Calculated properties

1. amorphous In-Zn oxide (In:Zn = 5:1), Zn atom (neighbours O at 1.99, 2.00 and 2.06 Å; H at 1.62 Å; nearest metal In at 3.13 Å; 1.62 Å from the defect) at an O vacancy holding one H (charge +1; as H on metal; the missing O was bonded to 2 In and 1 Zn; nearest metals Zn at 1.9 Å, In at 2.2 Å, In at 2.6 Å, Zn at 2.7 Å and In at 3.3 Å): HSE06 on r2SCAN geometries (remark: such values missed their lab check; a learned potential made the glass; includes a lasting rearrangement of the glass) quadrupole coupling C_Q of ⁶⁷Zn -13.4 MHz, field-gradient asymmetry η 0.71
2. In-Zn-O in the amorphous phase (In:Zn at. ratio 1:2), Zn atom (bonded to 4 O; 3.11 Å from the defect) at interstitial H (charge +1; as a hydroxyl; nearest metals Zn at 2.2 Å, In at 2.5 Å, In at 2.7 Å, Zn at 2.8 Å and Zn at 2.9 Å): LAK on r2SCAN geometries (remark: such values missed their lab check; a learned potential made the glass) quadrupole coupling C_Q of ⁶⁷Zn -7.5 MHz
3. amorphous 1:3:6 indium-gallium-zinc oxide, Zn atom (bonded to 4 O at 1.96 to 2.07 Å) (the lower in coupling of 2 such), quenched sample no. 8, free of defects: r²SCAN (remark: such values missed their lab check; a learned potential made the glass) quadrupole coupling C_Q of ⁶⁷Zn -15.1 MHz, field-gradient asymmetry η 0.80
4. amorphous In-Ga-Zn oxide (In:Ga:Zn = 5:1:6), Zn atom (bonded to 4 O; 3.48 Å from the defect) at interstitial H (charge -1; as H on metal; nearest metals Zn at 1.7 Å, In at 1.9 Å, Zn at 2.2 Å, Zn at 3.3 Å and Zn at 3.3 Å): HSE06 on r2SCAN geometries (remark: such values missed their lab check; a learned potential made the glass; usually not the lowest form at this charge) quadrupole coupling C_Q of ⁶⁷Zn 21.9 MHz